CaPb2S3 (P-3m1), on the lattice of CaSn2S3 by DFT-HSE06 => mean NN distance 2.879 angstrom, average Pb-site bond length (6 nearest neighbors) 2.940 angstrom